We ran r2SCAN on CdHgSTe (space group No. 9) and found that its energy of mixing from CdHgS2 and CdHgTe2 in the I-42d structure is 17.35 meV/atom.